Simulation summary

Q: What does RPBE ΔSCF on r2SCAN+rVV10 geometries give for a surface Ti atom (bonded to 5 N, and to F and W of the adsorbate; 0.1 Å above the adsorbate-free surface's top heavy atom; one of 2 alike) beside the adsorbed product of the step WF5* → WF4* + F* (earlier: WF6 dissociates at its bond to F) on bare TiN(100) (coverage 0.86 per nm²) (remark: its lab check passed, but had no case like this; its calibration, in a metal, may not carry over; the product may have lower forms)?
A: The binding energy of the Ti 2p3/2 photoemission line (zero at the Fermi level, calibrated using one measured line) is 454.75 eV.

Q: What does PBEsol ΔSCF on r2SCAN+rVV10 geometries give for a surface Ti atom (bonded to 5 O, and to Cl of the adsorbate; 0.8 Å below the adsorbate-free surface's top heavy atom) beside intact adsorbed Cl2 on bare anatase-phase TiO2 (101) substrate (adsorbed at a surface density of 0.86 × 10¹⁴ per cm²) (remark: its lab check passed, but had no case like this; its calibration, in a metal, may not carry over; less sure for a transition metal in a compound)?
A: The Ti 2p3/2 core-level binding energy (CLBE, from the surface's pre-adsorption vacuum level, aligned to one measured peak) is 462.88 eV.